Computed values

compound  space group  method  remark  alloy formation energy referenced to the Fm-3m phases of lead and zinc [meV per atom]
Pb1 Zn1  P4/mmm  MACE-MPA-0 (machine-learned potential)  doubtful: the cell and its end members may not have kept one structure  157.7